Calculations on a B1 silver chloride(110) slab (11.9 Å slab) with HSE06 yield a VBM depth below vacuum of 6.74 eV. Experimentally, AgCl (Fm-3m) has an ionisation energy of 7.55 eV (UPS).
Calculations on a sheet of BN (under +1.6% of biaxial strain in its plane) with optB88-vdW yield a VBM depth below vacuum of 6.12 eV.
With PBE+D3(BJ), we obtain for a 3C-silicon carbide(110) slab (6.2 Å film with H-terminated surfaces) a VBM depth below vacuum of 5.16 eV.
Calculations on the (010) surface of KCNS (space group Pbcm) (6.6 Å film) with PBE yield a VBM depth below vacuum of 6.12 eV.